CrFeC2 [P-6m2] / DFT-PBE / formation energy from the elements 0.2 eV/atom
Fe2CoNiB4 [Pm], superlattice period 1 + 1 / MACE-MPA-0 (machine-learned potential) / formation energy from the elements -0.3 eV/atom
Cr2RhCo [Fm-3m] / DFT-PBE (remark: doubtful: it includes the strain energy of another functional's geometry) / formation energy from the elements 0.2 eV/atom
Cu6PdRhN2 [P4/mmm], 2 + 2 superlattice / DFT (LDA) (remark: doubtful: it includes the strain energy of another functional's geometry) / formation energy from the elements 0.1 eV/atom